Calculated properties

| crystal | symmetry | theory | result |
|---|---|---|---|
| CdHgZn2S4 | R3m, rhombohedral | HSE06 | calculated Eg (direct) 1.656 eV; orientationally averaged effective hole mass (harmonic average) 0.446 m0 |
| Rb2TeBr4I2 | C2/m | r2SCAN | calculated Eg (direct) 2.235 eV |